DFT results

Crystal & Symmetry & System & Theory & Result \\
\hline
DyAl3C3 & P63/mmc & (10-10) surface & r²SCAN & surface energy 1.8 J/m² \\
Ir1 Mn1 O4 & I4$_1$md, no. 109 & - & r2SCANh & computed band gap 1.0 eV \\